DFT results

1. restructured model of amorphous Si3N4 containing NH2 and NH, one impact of a neutral 15 eV Ar atom, incident along the normal, aimed at a point 0.1 Å from the highest Si atom, on a line that passes 0.60 Å from H 0.7 Å above the top and 0.66 Å from N at the top, slab at 0 K, depths below the host's highest atom, negative above it: r2SCAN molecular dynamics (remark: the total energy wasn't well conserved; one trajectory, not a mean; a learned potential made the glass) kinetic energy of the target slab 51.3 fs into the simulation 6.62 eV, kinetic energy of the target slab 76 fs into the simulation 4.42 eV, kinetic energy of the target slab 111.7 fs into the simulation 5.75 eV, kinetic energy of the target slab 134.9 fs into the simulation 6.15 eV, kinetic energy of the target slab 170.3 fs into the simulation 5.05 eV, kinetic energy of the target slab 186.9 fs into the simulation 4.41 eV
2. LaAuCd intermetallic in No. 189, after r2SCAN structural relaxation: r2SCAN meta-GGA ⟨vF⟩ 4.31 ×10⁵ m/s